Computed values

the Cu2TeSe2 (11-1) surface (C2/m) was studied in r2SCAN+rVV10 (remark: perhaps lowered by a distortion), where its specific surface energy equals 0.15 J m-2.

the MgHgSi2As4 (110) surface (I-4) was studied in r²SCAN, where its specific surface energy equals 0.63 J m-2.

the Sr3Rh8B6 (011) surface (Fmmm) was studied in r²SCAN, where its specific surface energy equals 1.65 J m-2.

the NaBi3O4Cl2 (001) surface (Amm2) was studied in r2SCAN+rVV10, where its specific surface energy equals 0.48 J m-2.